- NiS2 (space group Pnnm, no. 58): r2SCAN+rVV10 density of states N(E) averaged over approximately EF ± 0.2 eV 0.746 states/eV per atom
- AgRhCuSi (space group F-43m, no. 216): PET-MAD-S 1.6 (machine-learned potential) formation energy per atom -0.10 eV/atom
- Cs4TeSeS4 (space group Cm): r²SCAN (remark: without LO-TO splitting) maximum zone-center phonon frequency (no LO-TO splitting) 373 cm^-1
- NaAgF2 (space group P21/m, no. 11), under uniaxial strain of +1% in the [100] direction: GW (G₀W₀@HSE06) calculated bandgap energy 4.03 eV
- Ti4CSb2P (space group P-3m1, no. 164): rVV10 volume 16.9 Å³/atom
- ScAgSe2 (space group P-421m): vdW-DF-C09 (remark: doubtful: it includes the strain energy of another functional's geometry) formation energy per atom -1.12 eV/atom
- chalcopyrite-type CuPN2: DFT-LDA lowest Γ-point phonon frequency excluding acoustic modes (imaginary reported as negative) 127.0 cm^-1, average electronic part of the relative permittivity 6.678, mean long-wavelength refractive index 2.584, birefringence (ne − no) -0.034
- C15 LaIr2: r²SCAN lowest Γ-point phonon frequency excluding acoustic modes (imaginary reported as negative) 58.22 cm^-1